Simulation summary

At the PBE0-D3(BJ)/SMD//B3LYP-D4 with 12 explicit outer waters level, the reaction between neutral C3H4N2 and the [Cu(C3H4N2)(H2O)2]⁺ cation in water that yields [Cu(C3H4N2)2]⁺ and releases 2 H2O (ligand, in any protonation state: imidazole) (remark: the same calculation in ωB97M-V/SMD missed its lab check; the method's mean absolute error on like measurements is 2.2 log units; a structure keeps a stray imaginary mode) shows a common logarithm of the equilibrium binding constant at 25 °C of 6.3.
According to PBE0-D3(BJ)/SMD//B3LYP-D4 with no outer waters, the aqueous equilibrium [VCl(H2O)5]²⁺ + Cl⁻ ⇌ [VCl2(H2O)4]⁺ + H2O (remark: the same calculation in ωB97M-V/SMD missed its lab check; the method's mean absolute error on like measurements is 8.8 log units) has a common logarithm of the equilibrium binding constant at 25 °C of 8.7.
At the r2SCAN-D4/SMD//B3LYP-D4 with 12 explicit outer waters level, the aqueous equilibrium [Ga(H2O)6]³⁺ + C7H6N2 ⇌ [Ga(C7H6N2)(H2O)5]³⁺ + H2O (ligand, in any protonation state: benzimidazole) (remark: the same calculation in ωB97M-V/SMD missed its lab check; the method's mean absolute error on like measurements is 1.9 log units) shows a common logarithm of the equilibrium binding constant at 25 °C of 2.3.
At the ωB97M-V/SMD//B3LYP-D4 with 12 explicit outer waters plus a DLPNO-CCSD(T) correction found without them level, the aqueous equilibrium [TiCl4(H2O)2] + Cl⁻ ⇌ [TiCl5(H2O)]⁻ + H2O (remark: the same calculation in ωB97M-V/SMD missed its lab check; the method's mean absolute error on like measurements is 2.3 log units) shows a common logarithm of the equilibrium binding constant at 25 °C of -3.1.
According to ωB97M-V/SMD//B3LYP-D4 with no outer waters, the reaction [Ni(H2O)6]²⁺ + C6H4O2²⁻ ⇌ [Ni(C6H4O2)(H2O)4] + 2 H2O in aqueous solution (ligand, in any protonation state: catecholate) (remark: this method missed its lab check; the method's mean absolute error on like measurements is 8.1 log units; a structure keeps a stray imaginary mode) has a common logarithm of the equilibrium binding constant at 25 °C of 25.6 and a ΔrG⦵(25 °C) of -146.3 kJ/mol.
According to ωB97M-V/SMD//B3LYP-D4 with 12 explicit outer waters, the ligand substitution [Zn(H2O)6]²⁺ + HPO4²⁻ ⇄ [Zn(HPO4)(H2O)5]⁰ + H2O in aqueous medium (ligand, in any protonation state: phosphate) (remark: this method missed its lab check; the method's mean absolute error on like measurements is 1.8 log units) has a common logarithm of the equilibrium binding constant at 25 °C of 5.0 and a ΔrG⦵(25 °C) of -28.6 kJ/mol.
According to ωB97M-V/C-PCM//B3LYP-D4 with no outer waters, [Ni(C3H4N2)(H2O)5]²⁺ + C3H4N2 ⇌ [Ni(C3H4N2)2(H2O)4]²⁺ + H2O in water (ligand, in any protonation state: pyrazole) (remark: the same calculation in ωB97M-V/SMD missed its lab check) has a common logarithm of the equilibrium binding constant at 25 °C of 2.4.
At the ωB97M-V/SMD//B3LYP-D4 with no outer waters level, the aqueous equilibrium [HfCl2(H2O)5]²⁺ + Cl⁻ ⇌ [HfCl3(H2O)5]⁺ (remark: this method missed its lab check; the method's mean absolute error on like measurements is 8.1 log units) shows a common logarithm of the equilibrium binding constant at 25 °C of 7.2 and a ΔrG⦵(25 °C) of -41.1 kJ/mol.
At the r2SCAN-D4/SMD//B3LYP-D4 with no outer waters level, the aqueous equilibrium [Fe(H2O)6]³⁺ + C6H4N3⁻ ⇌ [Fe(C6H5N3)(OH)(H2O)4]²⁺ + H2O (ligand, in any protonation state: benzotriazole) (remark: the same calculation in ωB97M-V/SMD missed its lab check; the method's mean absolute error on like measurements is 8.8 log units) shows a common logarithm of the equilibrium binding constant at 25 °C of 21.5.
According to r2SCAN-D4/SMD//B3LYP-D4 with 12 explicit outer waters, the aqueous-phase ligand exchange equilibrium [Ru(NH2OH)2(H2O)4]³⁺ + NH2OH ⇄ [Ru(NH2OH)3(H2O)3]³⁺ + H2O (ligand, in any protonation state: hydroxylamine) (remark: the same calculation in ωB97M-V/SMD missed its lab check; the method's mean absolute error on like measurements is 1.9 log units) has a common logarithm of the equilibrium binding constant at 25 °C of 7.0.
According to ωB97M-V/SMD//B3LYP-D4 with 12 explicit outer waters, aqueous complex formation ([Sn(H2O)5]^2+ + C3H4N2 = [Sn(C3H4N2)(H2O)3]^2+ + 2 H2O) (ligand, in any protonation state: pyrazole) (remark: this method missed its lab check; the method's mean absolute error on like measurements is 1.8 log units) has a common logarithm of the equilibrium binding constant at 25 °C of 0.2 and a ΔrG⦵(25 °C) of -1.3 kJ/mol.
According to ωB97M-V/C-PCM//B3LYP-D4 with no outer waters, the aqueous equilibrium [HfF5(H2O)2]⁻ + F⁻ ⇌ [HfF6]²⁻ + 2 H2O (remark: the same calculation in ωB97M-V/SMD missed its lab check) has a common logarithm of the equilibrium binding constant at 25 °C of 20.0.
According to r2SCAN-D4/SMD//B3LYP-D4 with 12 explicit outer waters, [Ni(HO2)2(H2O)4](aq) + HO2⁻(aq) ⇌ [Ni(HO2)3(H2O)3]⁻(aq) + H2O (ligand, in any protonation state: peroxide) (remark: the same calculation in ωB97M-V/SMD missed its lab check; the method's mean absolute error on like measurements is 1.9 log units) has a common logarithm of the equilibrium binding constant at 25 °C of 2.7.
According to r2SCAN-D4/SMD//B3LYP-D4 with 12 explicit outer waters, the aqueous complexation reaction [Au(H2O)4]³⁺ + NO3⁻ = [Au(NO3)(H2O)3]²⁺ + H2O (ligand, in any protonation state: nitrate) (remark: the same calculation in ωB97M-V/SMD missed its lab check; the method's mean absolute error on like measurements is 1.9 log units) has a common logarithm of the equilibrium binding constant at 25 °C of 3.0.
According to DLPNO-CCSD(T)/CBS//B3LYP-D4 plus ωB97M-V/SMD solvation with no outer waters, the aqueous-phase ligand exchange between [GeF4(H2O)2] and F⁻ yielding [GeF5(H2O)]⁻ + H2O (remark: the same calculation in ωB97M-V/SMD missed its lab check; the method's mean absolute error on like measurements is 9.5 log units) has a common logarithm of the equilibrium binding constant at 25 °C of 22.1.
At the DLPNO-CCSD(T)/CBS//B3LYP-D4 plus ωB97M-V/SMD solvation with no outer waters level, the solution-phase equilibrium C6H4N3⁻ + [Hg(H2O)6]²⁺ ⇌ [Hg(C6H5N3)(OH)(H2O)2]⁺ + 3 H2O (solvent: water) (ligand, in any protonation state: benzotriazole) (remark: the same calculation in ωB97M-V/SMD missed its lab check; the method's mean absolute error on like measurements is 9.5 log units) shows a common logarithm of the equilibrium binding constant at 25 °C of 21.7.